Calculated properties

1. rhombohedral B7N5P2 [R3m]: SevenNet-0 (machine-learned potential) single-crystal elastic constant C44 117.1 GPa, Poisson's ratio (Hill) 0.224, empirical Vickers hardness estimate 20.67 GPa, longitudinal wave velocity of the polycrystalline aggregate 10.85 km s⁻¹, isotropic aggregate V_S 6.468 km s⁻¹, θ_D from elastic constants 1088 K
2. hexagonal ordered GaTe0.5Se0.5 [P-6m2]: PET-OMat-S+D3(BJ) (machine-learned potential) single-crystal elastic constant C44 9.37 GPa, Poisson's ratio (Hill) 0.257
3. Ba2VInAl2S8 [P-42m]: DFT-r2SCAN single-crystal elastic constant C44 13.14 GPa, highest spin magnetic moment among all atomic sites 1.796 μB, Poisson's ratio (Hill) 0.283, longitudinal wave velocity of the polycrystalline aggregate 4.130 km s⁻¹, isotropic aggregate V_S 2.272 km s⁻¹, θ_D from elastic constants 251.0 K
4. cubic FeGaMnW [F-43m]: DFT-PBEsol single-crystal elastic constant C44 147.4 GPa, Poisson's ratio (Hill) 0.287, longitudinal wave velocity of the polycrystalline aggregate 6.042 km s⁻¹, isotropic aggregate V_S 3.304 km s⁻¹, θ_D from elastic constants 476.1 K
5. rhombohedral Al2As7B3Ga2 [R3m]: MACE-MPA-0 (machine-learned potential) single-crystal elastic constant C44 32.40 GPa, Poisson's ratio (Hill) 0.299, empirical Vickers hardness estimate 5.101 GPa, longitudinal wave velocity of the polycrystalline aggregate 5.053 km s⁻¹, isotropic aggregate V_S 2.705 km s⁻¹, θ_D from elastic constants 335.5 K
6. SnGeTe2 [P4/mmm]: rVV10 single-crystal elastic constant C44 19.19 GPa, Poisson's ratio (Hill) 0.213, longitudinal wave velocity of the polycrystalline aggregate 3.773 km s⁻¹, isotropic aggregate V_S 2.278 km s⁻¹, θ_D from elastic constants 237.7 K
7. tetragonal BiCa4N2SbZn2 [P4/mmm]: MACE-MPA-0 (machine-learned potential) single-crystal elastic constant C44 43.41 GPa, Poisson's ratio (Hill) 0.235, longitudinal wave velocity of the polycrystalline aggregate 4.552 km s⁻¹, isotropic aggregate V_S 2.679 km s⁻¹, θ_D from elastic constants 320.3 K
8. trigonal Al4BaO8Sr [P-31m]: rigid-ion Morse (force field) single-crystal elastic constant C44 47.27 GPa, Poisson's ratio (Hill) 0.298, longitudinal wave velocity of the polycrystalline aggregate 6.140 km s⁻¹, isotropic aggregate V_S 3.296 km s⁻¹, θ_D from elastic constants 465.6 K
9. tetragonal Pd2PtYb [P4/mmm]: SevenNet-0 (machine-learned potential) single-crystal elastic constant C44 49.57 GPa, Poisson's ratio (Hill) 0.375, longitudinal wave velocity of the polycrystalline aggregate 3.506 km s⁻¹, isotropic aggregate V_S 1.570 km s⁻¹, θ_D from elastic constants 205.2 K
10. trigonal Al2Fe9Ge [P-3m1]: PET-OMat-S (machine-learned potential) single-crystal elastic constant C44 49.31 GPa, Poisson's ratio (Hill) 0.318, longitudinal wave velocity of the polycrystalline aggregate 5.402 km s⁻¹, isotropic aggregate V_S 2.789 km s⁻¹, θ_D from elastic constants 404.3 K
11. tetragonal ordered Al0.8Ga0.2N [I-4]: PET-MAD-S 1.6 (machine-learned potential) single-crystal elastic constant C44 185.2 GPa, Poisson's ratio (Hill) 0.231, empirical Vickers hardness estimate 19.26 GPa, longitudinal wave velocity of the polycrystalline aggregate 9.701 km s⁻¹, isotropic aggregate V_S 5.741 km s⁻¹, θ_D from elastic constants 861.1 K
12. tetragonal Co3MnNi2Pd2 [P-4m2]: PET-OMat-S (machine-learned potential) single-crystal elastic constant C44 103.2 GPa, Poisson's ratio (Hill) 0.309, longitudinal wave velocity of the polycrystalline aggregate 5.158 km s⁻¹, isotropic aggregate V_S 2.710 km s⁻¹, θ_D from elastic constants 390.1 K
13. Fe3CoPtNi [P4mm]: EAM (force field) (remark: doubtful: it relaxed to a cell whose proportions differ from the given one's by over 8%) single-crystal elastic constant C44 120.5 GPa, Poisson's ratio (Hill) 0.342
14. tetragonal CoCu2In2PtZr2 [P-4m2], constrained to the Zr2CoPtCu2Al2 lattice: MACE-MPA-0 (machine-learned potential) single-crystal elastic constant C44 108.7 GPa, Poisson's ratio (Hill) 0.385, longitudinal wave velocity of the polycrystalline aggregate 5.410 km s⁻¹, isotropic aggregate V_S 2.337 km s⁻¹, θ_D from elastic constants 316.3 K
15. trigonal Co4Cu5Ni [P3m1]: MACE-MPA-0 (machine-learned potential) single-crystal elastic constant C44 48.57 GPa, Poisson's ratio (Hill) 0.326, longitudinal wave velocity of the polycrystalline aggregate 5.212 km s⁻¹, isotropic aggregate V_S 2.647 km s⁻¹, θ_D from elastic constants 392.1 K
16. rhombohedral Al3CrO8Zn2 [R-3m]: rigid-ion Morse (force field) single-crystal elastic constant C44 75.19 GPa, Poisson's ratio (Hill) 0.326, longitudinal wave velocity of the polycrystalline aggregate 8.291 km s⁻¹, isotropic aggregate V_S 4.216 km s⁻¹, θ_D from elastic constants 661.8 K